Calculated properties

Q: What does r2SCAN give for UPtSn in P-62m?
A: The minimum platinum–tin bond distance d_min is 2.81 Å and the minimum uranium–platinum bond distance d_min is 3.08 Å.

Task: estimate the r2SCAN+U result for orthorhombic BaMn3(PO4)3 in Imma.
Answer: Ba 5p electron count per atom (filled states) 5.9, Ba 5p-band center vs. VBM (occupied states) -11.33 eV, Mn 3d electron count per atom (filled states) 5.1, Mn 3d-band center vs. VBM (occupied states) -2.90 eV, P 3p electron count per atom (filled states) 1.1 and P 3p-band center vs. VBM (occupied states) -6.24 eV

Q: What does r2SCAN give for tetragonal Ca2Ge7O16 in P-4b2?
A: The elastic stiffness constant C11 is 147 GPa, the elastic stiffness constant C12 is 130 GPa, the elastic stiffness constant C13 is 83.8 GPa, the elastic stiffness constant C33 is 232 GPa, the elastic stiffness constant C44 is 49.8 GPa and the elastic stiffness constant C66 is 49.2 GPa.

Task: estimate the HSE06 result for orthorhombic RbAs in P212121.
Answer: calculated smallest direct gap 1.29 eV and bandgap calculated with spin–orbit coupling (SOC) 1.28 eV